At the rev-vdW-DF2 level, Ga8N5P3 (P3m1, no. 156) shows a density of states within about 0.4 eV of the Fermi level of 0.271 states/eV per atom.
According to PBE+D3(BJ), NbBiTe4 (Pmn2_1, no. 31) has a density of states within about 0.4 eV of the Fermi level of 0.474 states/eV per atom.
According to r²SCAN, WMoN2 (P3m1) (+3% biaxial strain in the (0001) plane, other dimensions held) has a density of states within about 0.4 eV of the Fermi level of 0.396 states/eV per atom and a mean in-plane stress, positive in tension of 22.84 GPa.
According to r²SCAN, ordered Hf0.4Zr0.6Se2 (C2/m, no. 12) (remark: doubtful) has a density of states within about 0.4 eV of the Fermi level of 0.258 states/eV per atom.